Simulation summary

With an optimally tuned hybrid (PBE-based, with a spin-orbit correction), we obtain for TiW₂O₈ (space group No. 12) an offset of the lowest direct gap above the band gap, calculated with the optimally tuned hybrid of 0.02 eV.
Calculations on ditellurium pentoxide (space group No. 4) with an optimally tuned hybrid (PBE-based, with a spin-orbit correction) yield an offset of the lowest direct gap above the band gap, calculated with the optimally tuned hybrid of 0.24 eV.